Relaxed structures from a DFT study of Ag on Zn's site next to a vacancy of Zn in ZnO (P63mc)

They can include metastable forms and reference structures, such as a clean host or a free molecule. Learned potentials proposed many of the starting structures, and made any amorphous part.

A periodic cell (AgO70Zn68, charge -3), relaxed in HSE06:
139
Lattice="0 11.2078 -5.2115 8.0885 -8.4059 -5.2115 -8.0885 -8.4059 -5.2115" pbc="T T T"
O -0.018 -9.387 -13.66
O -0.177 -3.622 -13.696
Zn -0.065 -7.522 -12.983
O 1.619 -6.665 -12.974
Zn -1.585 -4.671 -13.032
Zn -3.246 -1.872 -13.045
Zn 0.004 -1.877 -13.024
Zn 3.232 -1.877 -13.024
O -0.016 -13.018 -11.056
O -3.26 -7.474 -11.057
O -3.237 -1.892 -11.059
O -4.739 0.861 -11.103
O -1.636 -10.286 -11.045
O 1.618 -10.271 -11.03
O -0.104 -7.535 -10.968
O 3.34 -7.535 -10.968
O -1.647 -4.684 -11.042
O -0.016 -1.836 -11.033
O 3.252 -1.836 -11.033
O 1.618 0.938 -11.023
O -1.61 0.951 -11.019
O 4.846 0.951 -11.019
Zn 1.618 -6.509 -10.849
O 1.618 -4.641 -10.5
Zn -0.031 -3.723 -10.458
Zn 3.267 -3.723 -10.457
Zn 0.017 -14.923 -10.363
Zn 1.618 -12.154 -10.407
Zn -1.624 -12.144 -10.379
Zn -0.01 -9.369 -10.378
Zn -1.645 -6.534 -10.389
Zn -3.249 -3.744 -10.429
Zn -4.862 -0.922 -10.43
Zn -1.646 -0.922 -10.43
Zn 1.618 -0.944 -10.425
Zn 4.882 -0.922 -10.43
Zn -3.272 1.88 -10.415
Zn 0 1.886 -10.428
Zn 3.235 1.886 -10.428
Zn 6.507 1.879 -10.415
Ag -6.474 2.127 -9.915
O -3.253 -9.324 -8.457
O 1.618 -6.623 -8.461
O -4.85 -6.522 -8.486
O -3.253 -3.751 -8.452
O 6.489 -3.751 -8.451
O 1.618 4.681 -8.502
O -4.676 4.784 -8.484
O -1.648 -12.098 -8.413
O 1.618 -12.117 -8.427
O -0.017 -9.367 -8.402
O 3.253 -9.367 -8.402
O -1.646 -6.539 -8.414
O 4.882 -6.539 -8.414
O -6.471 -3.729 -8.445
O -0.079 -3.704 -8.417
O 3.314 -3.704 -8.417
O -4.835 -0.981 -8.449
O -1.628 -0.928 -8.443
O 1.618 -0.936 -8.44
O 4.864 -0.928 -8.443
O -3.209 1.856 -8.434
O 0.013 1.87 -8.443
O 3.223 1.87 -8.443
O 6.446 1.856 -8.434
O -1.584 4.662 -8.439
O 4.819 4.662 -8.439
Zn 1.618 -4.709 -8.142
Zn 0.01 -7.464 -7.855
Zn 3.226 -7.464 -7.855
Zn -4.873 -10.281 -7.803
Zn -1.656 -10.253 -7.78
Zn 1.618 -10.267 -7.793
Zn 4.891 -10.253 -7.779
Zn -3.266 -7.47 -7.803
Zn -4.866 -4.679 -7.798
Zn -1.637 -4.676 -7.797
Zn 4.873 -4.676 -7.796
Zn -6.471 -1.853 -7.798
Zn -3.226 -1.895 -7.809
Zn -0.008 -1.868 -7.822
Zn 3.243 -1.868 -7.822
Zn 6.462 -1.895 -7.809
Zn -4.786 0.884 -7.772
Zn -1.606 0.937 -7.821
Zn 1.618 0.927 -7.831
Zn 4.843 0.937 -7.821
Zn -3.267 3.735 -7.82
Zn 0.021 3.747 -7.84
Zn 3.215 3.747 -7.84
Zn -1.607 6.533 -7.834
Zn 1.618 6.543 -7.845
O -6.471 -7.207 -5.961
O 1.618 -4.663 -5.969
O 1.618 0.93 -5.856
O 0.02 3.739 -5.858
O 3.216 3.739 -5.858
O 1.618 6.525 -5.863
O -0.114 9.266 -5.892
O -3.238 -7.468 -5.846
O -0.01 -7.468 -5.846
O 3.246 -7.468 -5.846
O 6.473 -7.469 -5.846
O -1.626 -4.676 -5.819
O 4.861 -4.676 -5.818
O -4.836 -4.612 -5.845
O -3.217 -1.88 -5.834
O 0 -1.86 -5.844
O 3.236 -1.86 -5.844
O -1.593 0.932 -5.846
O -3.205 3.722 -5.83
O -1.616 6.514 -5.848
Zn 1.618 -6.5 -5.301
Zn 0.031 -3.756 -5.276
Zn 3.204 -3.756 -5.276
Zn -4.87 -6.517 -5.151
Zn -1.633 -6.549 -5.201
Zn 4.869 -6.549 -5.201
Zn -3.229 -3.739 -5.168
Zn -4.843 -0.963 -5.167
Zn -1.615 -0.932 -5.211
Zn 1.618 -0.939 -5.224
Zn 4.85 -0.932 -5.211
Zn -3.208 1.872 -5.177
Zn 0.009 1.876 -5.233
Zn 3.227 1.876 -5.233
Zn -1.604 4.662 -5.217
Zn 1.618 4.681 -5.203
Zn 0.009 7.484 -5.218
O 0.011 -3.742 -3.285
O 3.225 -3.742 -3.285
O 1.618 -0.93 -3.263
O -0.003 1.884 -3.274
O -3.205 -3.693 -3.201
O -1.6 -0.918 -3.246
Zn 0.02 -1.875 -2.592
Zn -1.587 0.936 -2.592
Zn 1.618 0.931 -2.629
Zn 0.013 3.727 -2.587

A periodic cell (AgO70Zn68, charge -2, net moment 1 μB), relaxed in HSE06:
139
Lattice="0 11.2078 -5.2115 8.0885 -8.4059 -5.2115 -8.0885 -8.4059 -5.2115" pbc="T T T"
O -0.141 -3.669 -13.75
O -0.049 -9.425 -13.644
Zn -0.104 -7.561 -12.96
Zn -1.575 -4.665 -13.039
Zn -3.239 -1.867 -13.036
Zn 0.017 -1.924 -13.04
Zn 3.218 -1.924 -13.04
O -0.016 -13.005 -11.088
O -3.243 -7.477 -11.055
O -1.641 -4.676 -11.053
O -3.249 -1.859 -11.054
O -1.643 -10.279 -11.038
O 1.618 -10.264 -11.039
O -0.045 -7.515 -10.986
O 3.281 -7.515 -10.986
O -0.011 -1.862 -11.049
O 3.247 -1.862 -11.049
O -4.812 0.945 -11.033
O -1.612 0.944 -11.028
O 1.618 0.927 -11.033
O 4.848 0.943 -11.027
O 1.618 -4.691 -10.735
Zn 1.618 -6.557 -10.494
Zn 0.009 -3.755 -10.468
Zn 3.227 -3.755 -10.468
Zn -0.021 -14.879 -10.428
Zn -1.629 -12.142 -10.389
Zn 1.618 -12.143 -10.422
Zn -0.013 -9.375 -10.391
Zn -1.63 -6.526 -10.41
Zn -3.238 -3.724 -10.44
Zn 1.618 -0.958 -10.437
Zn -4.864 -0.886 -10.404
Zn -1.627 -0.936 -10.434
Zn 4.862 -0.936 -10.434
Zn -3.243 1.887 -10.409
Zn 0.004 1.872 -10.423
Zn 3.232 1.872 -10.423
Zn 6.479 1.887 -10.409
Ag -6.47 2.31 -9.994
O -4.835 -6.518 -8.497
O -3.221 -3.762 -8.462
O 6.456 -3.762 -8.462
O -6.471 -3.729 -8.459
O 1.618 -0.937 -8.45
O -4.712 4.737 -8.538
O 1.618 4.693 -8.469
O -1.629 -12.12 -8.422
O 1.618 -12.137 -8.445
O -0.009 -9.362 -8.414
O 3.244 -9.363 -8.414
O -3.253 -9.338 -8.441
O 1.618 -6.595 -8.43
O -1.621 -6.548 -8.433
O 4.856 -6.547 -8.433
O -0.035 -3.727 -8.429
O 3.271 -3.727 -8.428
O -4.804 -1.019 -8.433
O -1.608 -0.935 -8.448
O 4.844 -0.935 -8.448
O -3.21 1.852 -8.427
O 0.013 1.873 -8.44
O 3.222 1.873 -8.44
O 6.445 1.852 -8.427
O -1.593 4.669 -8.438
O 4.828 4.669 -8.438
O -6.471 1.452 -8.221
Zn 1.618 -4.687 -7.953
Zn -4.878 -10.26 -7.762
Zn -1.641 -10.272 -7.792
Zn 1.618 -10.292 -7.803
Zn 4.877 -10.272 -7.792
Zn -3.248 -7.471 -7.826
Zn 0 -7.483 -7.819
Zn 3.236 -7.483 -7.82
Zn -4.855 -4.661 -7.838
Zn -1.613 -4.684 -7.806
Zn 4.849 -4.684 -7.806
Zn -6.471 -1.85 -7.814
Zn -3.195 -1.914 -7.806
Zn 0.003 -1.88 -7.829
Zn 3.233 -1.88 -7.828
Zn 6.43 -1.914 -7.806
Zn -1.599 0.928 -7.821
Zn 1.618 0.922 -7.829
Zn 4.835 0.928 -7.821
Zn -3.278 3.74 -7.828
Zn 0.012 3.749 -7.833
Zn 3.224 3.749 -7.833
Zn -1.614 6.539 -7.825
Zn 1.618 6.557 -7.817
Zn -4.749 0.845 -7.748
O -6.471 -7.225 -6.011
O -3.224 -7.466 -5.865
O 6.459 -7.466 -5.865
O 1.618 -4.663 -5.901
O -4.836 -4.599 -5.877
O 0.013 3.753 -5.855
O 3.222 3.753 -5.855
O -0.002 -7.472 -5.831
O 3.237 -7.472 -5.831
O -1.615 -4.672 -5.824
O 4.85 -4.672 -5.824
O -3.21 -1.873 -5.827
O 0.003 -1.865 -5.848
O 3.232 -1.865 -5.847
O -1.61 0.929 -5.843
O 1.618 0.934 -5.85
O -3.212 3.73 -5.841
O -1.604 6.546 -5.843
O 1.618 6.561 -5.84
O -0.041 9.35 -5.822
Zn -0.002 1.886 -5.25
Zn 3.238 1.886 -5.25
Zn -4.832 -6.473 -5.217
Zn -1.627 -6.542 -5.197
Zn 1.618 -6.513 -5.248
Zn 4.863 -6.542 -5.197
Zn -3.224 -3.736 -5.177
Zn 0.016 -3.739 -5.229
Zn 3.219 -3.739 -5.229
Zn -4.84 -0.97 -5.18
Zn -1.603 -0.933 -5.2
Zn 1.618 -0.94 -5.225
Zn 4.839 -0.933 -5.2
Zn -3.223 1.88 -5.198
Zn -1.615 4.682 -5.228
Zn 1.618 4.701 -5.217
Zn 0.01 7.52 -5.192
O 1.618 -0.929 -3.258
O -0.018 1.888 -3.286
O -3.224 -3.714 -3.211
O 0.006 -3.718 -3.245
O 3.229 -3.718 -3.245
O -1.601 -0.932 -3.23
Zn 1.618 0.951 -2.707
Zn 0.025 -1.854 -2.551
Zn -1.605 0.935 -2.615
Zn 0.002 3.745 -2.626

A periodic cell (AgO70Zn68, charge +1, net moment 2 μB), relaxed in HSE06:
139
Lattice="0 11.2078 -5.2115 8.0885 -8.4059 -5.2115 -8.0885 -8.4059 -5.2115" pbc="T T T"
O -0.201 -3.635 -13.791
O -0.056 -9.444 -13.646
Zn 3.212 -1.96 -13.066
Zn -0.125 -7.605 -12.983
Zn -1.698 -4.734 -13.002
Zn -3.249 -1.851 -13.019
Zn 0.018 -1.783 -13.018
O -0.008 -13.027 -11.088
O 1.622 -10.257 -11.055
O -3.232 -7.474 -11.061
O -1.625 -4.672 -11.057
O 0 -1.871 -11.064
O 3.231 -1.876 -11.072
O -1.601 0.936 -11.053
O 1.619 0.923 -11.054
O -1.644 -10.272 -11.045
O -0.026 -7.494 -11.03
O 3.268 -7.495 -11.026
O -3.239 -1.843 -11.047
O 4.845 0.94 -11.047
O -4.837 1.004 -10.98
O 1.609 -4.689 -10.799
Zn -0.021 -14.89 -10.607
Zn -1.639 -12.132 -10.429
Zn 1.632 -12.126 -10.448
Zn -0.013 -9.379 -10.414
Zn 1.623 -6.667 -10.423
Zn -1.634 -6.542 -10.401
Zn -3.252 -3.709 -10.421
Zn -0.087 -3.689 -10.392
Zn 3.319 -3.699 -10.415
Zn -4.857 -0.891 -10.39
Zn -1.623 -0.919 -10.413
Zn 1.631 -0.937 -10.422
Zn 4.851 -0.933 -10.444
Zn -3.184 1.899 -10.403
Zn 0.015 1.869 -10.42
Zn 3.224 1.869 -10.427
Zn 6.433 1.886 -10.422
Ag -6.45 2.263 -10.033
O 1.624 -12.145 -8.466
O -4.823 -6.521 -8.491
O 1.616 -6.547 -8.456
O -3.195 -3.768 -8.455
O 6.435 -3.766 -8.468
O -6.461 -3.736 -8.462
O 3.224 -3.746 -8.452
O 4.828 -0.947 -8.462
O -4.878 4.631 -8.51
O -1.619 -12.146 -8.448
O 0.003 -9.356 -8.44
O -3.249 -9.344 -8.429
O 3.243 -9.348 -8.439
O -1.603 -6.548 -8.438
O 4.84 -6.546 -8.443
O 0.008 -3.744 -8.443
O -4.786 -1.032 -8.429
O -1.59 -0.941 -8.443
O 1.619 -0.934 -8.449
O -6.468 1.334 -8.383
O 6.452 1.847 -8.438
O -3.203 1.85 -8.429
O 0.014 1.876 -8.443
O 3.231 1.88 -8.447
O -1.632 4.667 -8.433
O 1.612 4.697 -8.44
O 4.86 4.682 -8.448
Zn -1.627 -10.265 -7.816
Zn 1.632 -10.282 -7.82
Zn 4.855 -10.298 -7.819
Zn -4.875 -10.242 -7.755
Zn -3.234 -7.468 -7.824
Zn 0.001 -7.491 -7.808
Zn 3.235 -7.487 -7.815
Zn -4.842 -4.66 -7.845
Zn -1.602 -4.695 -7.788
Zn 1.619 -4.685 -7.795
Zn 4.838 -4.688 -7.81
Zn -6.463 -1.862 -7.83
Zn -3.174 -1.92 -7.795
Zn 0.016 -1.871 -7.802
Zn 3.223 -1.877 -7.815
Zn 6.413 -1.92 -7.814
Zn -4.715 0.819 -7.772
Zn -1.583 0.926 -7.806
Zn 1.62 0.934 -7.818
Zn 4.817 0.905 -7.824
Zn -3.307 3.741 -7.846
Zn -0.01 3.748 -7.824
Zn 3.216 3.749 -7.831
Zn -1.625 6.537 -7.817
Zn 1.613 6.559 -7.799
O -6.465 -7.353 -6.012
O -3.219 -7.46 -5.854
O -4.844 -4.639 -5.872
O -3.226 3.735 -5.854
O 3.239 3.761 -5.858
O 0.006 -7.473 -5.835
O 3.225 -7.47 -5.837
O 6.456 -7.457 -5.85
O -1.599 -4.669 -5.819
O 1.617 -4.66 -5.825
O 4.836 -4.663 -5.832
O -3.204 -1.879 -5.819
O 0.007 -1.873 -5.834
O 3.235 -1.869 -5.845
O -1.608 0.925 -5.828
O 1.622 0.939 -5.836
O 0.01 3.756 -5.845
O -1.6 6.57 -5.838
O 1.625 6.581 -5.823
O 0.019 9.426 -5.756
Zn 3.246 1.891 -5.252
Zn -4.805 -6.483 -5.216
Zn -1.608 -6.537 -5.194
Zn 1.611 -6.529 -5.204
Zn 4.83 -6.527 -5.221
Zn -3.223 -3.744 -5.193
Zn 0.004 -3.725 -5.173
Zn 3.227 -3.72 -5.184
Zn -4.829 -0.972 -5.202
Zn -1.597 -0.938 -5.185
Zn 1.621 -0.938 -5.227
Zn 4.835 -0.929 -5.196
Zn -3.212 1.878 -5.207
Zn 0 1.889 -5.237
Zn -1.609 4.691 -5.239
Zn 1.623 4.702 -5.226
Zn 0.015 7.512 -5.186
O -0.02 1.884 -3.252
O -3.255 -3.754 -3.221
O -0.003 -3.701 -3.192
O 3.233 -3.702 -3.202
O -1.603 -0.947 -3.202
O 1.622 -0.936 -3.249
Zn 1.633 0.95 -2.766
Zn -0.003 3.767 -2.661
Zn -1.629 0.928 -2.635
Zn 0.031 -1.838 -2.543

A periodic cell (AgO70Zn68, net moment 1 μB), relaxed in HSE06:
139
Lattice="0 11.2078 -5.2115 8.0885 -8.4059 -5.2115 -8.0885 -8.4059 -5.2115" pbc="T T T"
O -0.059 -3.767 -13.748
O -0.061 -9.433 -13.643
Zn -1.59 -4.669 -13.063
Zn 0.027 -1.967 -13.083
Zn 3.205 -1.967 -13.082
Zn -0.138 -7.579 -12.991
Zn -3.235 -1.862 -13.031
O -0.014 -13.031 -11.097
O 1.616 -10.261 -11.055
O -3.248 -7.485 -11.057
O -1.644 -4.674 -11.069
O -0.005 -1.877 -11.082
O 3.236 -1.878 -11.081
O -1.613 0.941 -11.052
O 1.616 0.921 -11.06
O 4.844 0.941 -11.052
O -1.652 -10.281 -11.044
O -0.036 -7.499 -11.029
O 3.268 -7.5 -11.029
O -3.26 -1.831 -11.05
O -4.882 1.044 -10.957
O 1.616 -4.697 -10.794
Zn 1.616 -0.949 -10.453
Zn -0.053 -14.879 -10.445
Zn -1.633 -12.147 -10.41
Zn 1.616 -12.139 -10.444
Zn -0.023 -9.384 -10.417
Zn 1.616 -6.674 -10.435
Zn -1.648 -6.532 -10.425
Zn -3.256 -3.708 -10.448
Zn -0.094 -3.7 -10.431
Zn 3.326 -3.701 -10.428
Zn -4.871 -0.861 -10.396
Zn -1.619 -0.928 -10.446
Zn 4.85 -0.929 -10.446
Zn -3.203 1.903 -10.414
Zn 0.009 1.869 -10.434
Zn 3.222 1.868 -10.434
Zn 6.436 1.902 -10.415
Ag -6.472 2.362 -9.957
O 1.616 -12.162 -8.468
O 1.616 -6.552 -8.463
O -4.836 -6.526 -8.489
O -1.608 -6.549 -8.452
O 4.84 -6.548 -8.453
O -3.203 -3.767 -8.471
O 0.007 -3.753 -8.464
O 3.226 -3.752 -8.461
O 6.435 -3.767 -8.47
O -6.473 -3.734 -8.465
O -1.592 -0.949 -8.463
O 1.616 -0.945 -8.469
O 4.824 -0.949 -8.463
O 0.013 1.874 -8.454
O 3.218 1.874 -8.454
O -4.799 4.638 -8.534
O -1.608 -12.154 -8.439
O -3.253 -9.351 -8.425
O -0.002 -9.356 -8.442
O 3.233 -9.357 -8.442
O -4.796 -1.026 -8.431
O -6.473 1.353 -8.359
O -3.197 1.845 -8.434
O 6.428 1.845 -8.435
O -1.603 4.676 -8.444
O 1.616 4.701 -8.445
O 4.834 4.676 -8.443
Zn -4.849 -4.657 -7.857
Zn -3.267 3.738 -7.851
Zn -1.624 -10.293 -7.821
Zn 1.616 -10.31 -7.829
Zn 4.855 -10.293 -7.821
Zn -3.236 -7.473 -7.837
Zn -0.004 -7.492 -7.82
Zn 3.236 -7.492 -7.82
Zn -1.607 -4.693 -7.808
Zn 1.616 -4.687 -7.807
Zn 4.84 -4.693 -7.807
Zn -6.473 -1.86 -7.83
Zn -3.181 -1.92 -7.813
Zn 0.012 -1.882 -7.825
Zn 3.22 -1.881 -7.824
Zn 6.412 -1.92 -7.813
Zn -4.719 0.827 -7.779
Zn -1.581 0.914 -7.824
Zn 1.616 0.921 -7.834
Zn 4.812 0.914 -7.824
Zn 0.005 3.745 -7.831
Zn 3.226 3.745 -7.831
Zn -1.621 6.544 -7.819
Zn 1.616 6.563 -7.8
Zn -4.886 -10.234 -7.732
O -6.472 -7.326 -6.001
O -3.212 -7.456 -5.87
O 6.443 -7.456 -5.87
O -4.843 -4.625 -5.885
O 0.005 -1.874 -5.853
O 3.227 -1.874 -5.852
O 1.616 0.93 -5.852
O -3.214 3.732 -5.857
O 0.01 3.755 -5.854
O 3.222 3.756 -5.854
O 0.009 -7.47 -5.845
O 3.223 -7.47 -5.844
O -1.599 -4.664 -5.834
O 1.616 -4.658 -5.833
O 4.831 -4.664 -5.833
O -3.205 -1.876 -5.833
O -1.609 0.921 -5.845
O -1.597 6.575 -5.839
O 1.616 6.59 -5.823
O 0.025 9.448 -5.747
Zn -0.001 1.886 -5.251
Zn 3.233 1.886 -5.251
Zn -4.805 -6.473 -5.233
Zn -1.607 -6.533 -5.205
Zn 1.616 -6.528 -5.209
Zn 4.839 -6.533 -5.204
Zn -3.224 -3.742 -5.199
Zn 0.004 -3.722 -5.178
Zn 3.228 -3.722 -5.177
Zn -4.834 -0.979 -5.205
Zn -1.597 -0.94 -5.192
Zn 1.616 -0.941 -5.227
Zn 4.829 -0.94 -5.191
Zn -3.209 1.874 -5.213
Zn -1.602 4.697 -5.236
Zn 1.616 4.711 -5.226
Zn 0.013 7.545 -5.185
O 1.616 -0.933 -3.254
O -0.021 1.88 -3.277
O -3.249 -3.748 -3.228
O 0 -3.692 -3.198
O 3.232 -3.692 -3.197
O -1.604 -0.946 -3.214
Zn 1.616 0.947 -2.739
Zn -1.621 0.933 -2.626
Zn -0.007 3.749 -2.646
Zn 0.028 -1.829 -2.521

A periodic cell (AgO70Zn68, charge -1), relaxed in HSE06:
139
Lattice="0 11.2078 -5.2115 8.0885 -8.4059 -5.2115 -8.0885 -8.4059 -5.2115" pbc="T T T"
O -0.082 -3.749 -13.777
O -0.06 -9.432 -13.633
Zn 0.033 -1.98 -13.054
Zn 3.203 -1.98 -13.054
Zn -0.125 -7.571 -12.969
Zn -1.573 -4.664 -13.039
Zn -3.234 -1.863 -13.029
O -0.008 -13.024 -11.101
O -1.641 -4.666 -11.058
O -0.009 -1.882 -11.066
O 3.245 -1.882 -11.066
O -1.641 -10.281 -11.031
O 1.618 -10.268 -11.045
O -3.237 -7.477 -11.045
O -0.025 -7.506 -11.018
O 3.262 -7.506 -11.018
O -3.265 -1.826 -11.047
O -1.614 0.933 -11.036
O 1.618 0.913 -11.041
O 4.85 0.933 -11.035
O -4.876 1.041 -10.968
O 1.618 -4.702 -10.805
Zn -0.054 -14.876 -10.463
Zn 0.022 -3.768 -10.456
Zn 3.215 -3.768 -10.456
Zn -1.624 -12.147 -10.397
Zn 1.618 -12.141 -10.428
Zn -0.009 -9.37 -10.4
Zn -1.621 -6.519 -10.42
Zn 1.618 -6.548 -10.449
Zn -3.235 -3.705 -10.443
Zn 1.618 -0.974 -10.443
Zn -4.87 -0.858 -10.385
Zn -1.611 -0.947 -10.432
Zn 4.847 -0.947 -10.432
Zn -3.202 1.901 -10.406
Zn 0.01 1.86 -10.422
Zn 3.226 1.86 -10.422
Zn 6.44 1.9 -10.406
Ag -6.469 2.35 -9.978
O -4.77 4.657 -8.566
O 1.618 -12.168 -8.455
O -4.833 -6.524 -8.487
O -3.209 -3.763 -8.464
O 6.445 -3.763 -8.464
O -6.471 -3.727 -8.468
O 1.618 -0.938 -8.454
O 1.618 4.702 -8.452
O -1.604 -12.156 -8.428
O -3.248 -9.355 -8.421
O -0.002 -9.369 -8.424
O 3.238 -9.369 -8.424
O -1.606 -6.552 -8.444
O 1.618 -6.59 -8.416
O 4.842 -6.551 -8.444
O -0.021 -3.735 -8.426
O 3.257 -3.735 -8.425
O -4.792 -1.026 -8.422
O -1.599 -0.938 -8.447
O 4.835 -0.938 -8.447
O -6.471 1.294 -8.417
O -3.205 1.849 -8.428
O 6.441 1.849 -8.428
O 0.012 1.874 -8.439
O 3.223 1.874 -8.438
O -1.603 4.673 -8.435
O 4.839 4.673 -8.435
Zn -4.85 -4.652 -7.859
Zn 1.618 -4.688 -7.9
Zn -1.622 -10.3 -7.805
Zn 1.618 -10.317 -7.811
Zn 4.858 -10.3 -7.805
Zn -3.23 -7.474 -7.842
Zn 0.003 -7.496 -7.81
Zn 3.234 -7.496 -7.81
Zn -1.603 -4.689 -7.806
Zn 4.839 -4.689 -7.806
Zn -6.47 -1.854 -7.818
Zn -3.18 -1.92 -7.8
Zn 0.009 -1.885 -7.823
Zn 3.227 -1.885 -7.823
Zn 6.416 -1.92 -7.799
Zn -4.728 0.836 -7.757
Zn -1.59 0.921 -7.812
Zn 1.618 0.921 -7.825
Zn 4.826 0.921 -7.812
Zn -3.279 3.743 -7.827
Zn 0.008 3.75 -7.83
Zn 3.228 3.75 -7.83
Zn -1.618 6.543 -7.818
Zn 1.618 6.564 -7.808
Zn -4.881 -10.243 -7.743
O -6.47 -7.322 -6.008
O -3.208 -7.464 -5.876
O 6.444 -7.464 -5.876
O 1.618 -4.66 -5.862
O -4.845 -4.618 -5.89
O 0.01 3.765 -5.85
O 3.226 3.765 -5.85
O 0.003 -7.48 -5.824
O 3.234 -7.48 -5.824
O -1.61 -4.669 -5.821
O 4.846 -4.669 -5.821
O -3.211 -1.875 -5.82
O 0.002 -1.863 -5.84
O 3.234 -1.863 -5.84
O -1.615 0.929 -5.833
O 1.618 0.94 -5.841
O -3.212 3.74 -5.847
O -1.588 6.58 -5.836
O 1.618 6.598 -5.828
O 0.023 9.445 -5.758
Zn -4.799 -6.47 -5.251
Zn -0.006 1.895 -5.251
Zn 3.242 1.895 -5.251
Zn -1.611 -6.536 -5.196
Zn 1.618 -6.52 -5.231
Zn 4.847 -6.537 -5.196
Zn -3.228 -3.741 -5.186
Zn 0.012 -3.729 -5.205
Zn 3.224 -3.729 -5.205
Zn -4.843 -0.965 -5.188
Zn -1.603 -0.936 -5.189
Zn 1.618 -0.938 -5.228
Zn 4.839 -0.936 -5.189
Zn -3.232 1.887 -5.208
Zn -1.618 4.701 -5.231
Zn 1.618 4.719 -5.228
Zn 0.017 7.548 -5.173
O 1.618 -0.934 -3.251
O -0.019 1.882 -3.275
O -3.248 -3.75 -3.216
O 0.002 -3.696 -3.212
O 3.234 -3.696 -3.211
O -1.605 -0.949 -3.21
Zn 1.618 0.948 -2.743
Zn -1.623 0.932 -2.63
Zn -0.003 3.754 -2.647
Zn 0.027 -1.837 -2.531

A periodic cell (AgO70Zn68, charge -2, net moment 1 μB), relaxed in HSE06:
139
Lattice="0 11.2078 -5.2115 8.0885 -8.4059 -5.2115 -8.0885 -8.4059 -5.2115" pbc="T T T"
O -0.141 -3.67 -13.747
O -0.049 -9.427 -13.642
Zn -0.103 -7.563 -12.958
Zn -1.574 -4.667 -13.037
Zn -3.238 -1.868 -13.034
Zn 0.017 -1.925 -13.038
Zn 3.219 -1.925 -13.038
O -0.016 -13.006 -11.086
O -3.242 -7.478 -11.053
O -1.641 -4.677 -11.05
O -3.249 -1.861 -11.052
O -1.642 -10.28 -11.036
O 1.618 -10.265 -11.037
O -0.044 -7.516 -10.984
O 3.281 -7.517 -10.984
O -0.01 -1.863 -11.047
O 3.247 -1.863 -11.047
O -4.811 0.943 -11.031
O -1.611 0.942 -11.025
O 1.618 0.926 -11.031
O 4.848 0.942 -11.025
O 1.619 -4.692 -10.732
Zn 1.618 -6.558 -10.491
Zn 0.009 -3.756 -10.465
Zn 3.228 -3.756 -10.465
Zn -0.021 -14.881 -10.426
Zn -1.628 -12.143 -10.387
Zn 1.618 -12.144 -10.42
Zn -0.012 -9.377 -10.389
Zn -1.629 -6.527 -10.408
Zn -3.237 -3.725 -10.438
Zn 1.618 -0.959 -10.435
Zn -4.863 -0.887 -10.401
Zn -1.626 -0.937 -10.432
Zn 4.863 -0.937 -10.432
Zn -3.242 1.886 -10.407
Zn 0.005 1.871 -10.421
Zn 3.232 1.87 -10.42
Zn 6.479 1.886 -10.407
Ag -6.47 2.308 -9.994
O -4.834 -6.519 -8.495
O -3.22 -3.763 -8.46
O 6.457 -3.763 -8.46
O -6.47 -3.73 -8.457
O -4.711 4.736 -8.536
O 1.618 4.692 -8.466
O -1.628 -12.121 -8.42
O 1.618 -12.138 -8.443
O -0.008 -9.364 -8.412
O 3.245 -9.364 -8.412
O -3.252 -9.339 -8.439
O 1.618 -6.596 -8.428
O -1.62 -6.549 -8.431
O 4.857 -6.549 -8.431
O -0.035 -3.729 -8.426
O 3.271 -3.728 -8.426
O -4.803 -1.021 -8.43
O -1.608 -0.937 -8.446
O 1.618 -0.939 -8.448
O 4.844 -0.937 -8.445
O -3.209 1.85 -8.425
O 0.014 1.871 -8.438
O 3.223 1.871 -8.438
O 6.446 1.85 -8.425
O -1.592 4.667 -8.436
O 4.829 4.668 -8.436
O -6.47 1.45 -8.22
Zn 1.618 -4.688 -7.951
Zn -4.877 -10.262 -7.76
Zn -1.641 -10.273 -7.79
Zn 1.618 -10.293 -7.801
Zn 4.877 -10.273 -7.79
Zn -3.248 -7.472 -7.824
Zn 0 -7.484 -7.817
Zn 3.237 -7.484 -7.817
Zn -4.855 -4.662 -7.835
Zn -1.613 -4.685 -7.804
Zn 4.849 -4.685 -7.804
Zn -6.47 -1.852 -7.812
Zn -3.194 -1.916 -7.804
Zn 0.004 -1.881 -7.826
Zn 3.233 -1.881 -7.826
Zn 6.431 -1.916 -7.804
Zn -1.599 0.927 -7.819
Zn 1.618 0.921 -7.827
Zn 4.835 0.927 -7.819
Zn -3.278 3.739 -7.825
Zn 0.012 3.748 -7.831
Zn 3.224 3.748 -7.831
Zn -1.614 6.537 -7.822
Zn 1.618 6.556 -7.815
Zn -4.749 0.844 -7.746
O -6.47 -7.226 -6.009
O -3.223 -7.467 -5.863
O 6.46 -7.467 -5.863
O 1.618 -4.664 -5.899
O -4.836 -4.6 -5.875
O 0.014 3.751 -5.853
O 3.223 3.752 -5.853
O -0.001 -7.473 -5.829
O 3.238 -7.473 -5.829
O -1.614 -4.674 -5.822
O 4.851 -4.674 -5.822
O -3.21 -1.874 -5.825
O 0.004 -1.866 -5.845
O 3.233 -1.866 -5.845
O -1.609 0.928 -5.841
O 1.618 0.933 -5.848
O -3.211 3.728 -5.839
O -1.603 6.545 -5.841
O 1.618 6.559 -5.838
O -0.041 9.348 -5.82
Zn -4.831 -6.474 -5.214
Zn -1.627 -6.544 -5.194
Zn 1.618 -6.515 -5.245
Zn 4.864 -6.544 -5.194
Zn -3.224 -3.738 -5.175
Zn 0.017 -3.74 -5.227
Zn 3.22 -3.74 -5.227
Zn -4.839 -0.971 -5.178
Zn -1.603 -0.935 -5.198
Zn 1.618 -0.941 -5.222
Zn 4.839 -0.935 -5.198
Zn -3.223 1.878 -5.196
Zn -0.002 1.885 -5.248
Zn 3.239 1.885 -5.248
Zn -1.615 4.681 -5.226
Zn 1.618 4.7 -5.215
Zn 0.011 7.518 -5.19
O 1.618 -0.93 -3.256
O -0.018 1.887 -3.284
O -3.224 -3.715 -3.208
O 0.007 -3.72 -3.243
O 3.23 -3.719 -3.243
O -1.6 -0.933 -3.228
Zn 1.618 0.95 -2.705
Zn -1.604 0.934 -2.613
Zn 0.003 3.744 -2.624
Zn 0.025 -1.856 -2.549
